DFT results

[ωB97X-D3(BJ)] gaseous H2O, name: water: q_Hirshfeld(O) = -0.34 e, Hirshfeld charge on each H atom = 0.17 e
[ωB97X-D3(BJ)] gaseous OH, name: hydroxyl radical: q_Hirshfeld(O) = -0.18 e, q_Hirshfeld(H) = 0.18 e, spin population (Hirshfeld) of the oxygen atom = 0.96, spin population (Hirshfeld) of the hydrogen atom = 0.04
[ωB97X-D3(BJ)] gaseous OF⁻, singlet, anion of: oxygen monofluoride: q_Hirshfeld(O) = -0.66 e, q_Hirshfeld(F) = -0.34 e